Simulation summary

compound  functional  remark  result
hafnium titanium zirconium oxide glass (Hf₀.₅₁Ti₀.₃₉Zr₀.₁O₂)  r²SCAN+rVV10  a learned potential made the glass  harmonic cV at 100 K 0.146 kJ/(kg K); harmonic cV at 150 K 0.224 kJ/(kg K); harmonic cV at 200 K 0.287 kJ/(kg K); harmonic cV at 250 K 0.334 kJ/(kg K); harmonic cV at 300 K 0.369 kJ/(kg K); harmonic cV at 400 K 0.414 kJ/(kg K)
Te-Ge-As-Sb glass (29 at.% Ge, 14 at.% As and 6 at.% Sb, balance Te)  r²SCAN+rVV10  a learned potential made the glass  material density 5.416 g/cm3; Young's modulus (Y) 23.676 GPa; mean number of nearest neighbours 2.820; average bond length d_avg 2.670 Å; formation energy relative to the pure elements 0.058 eV atom⁻¹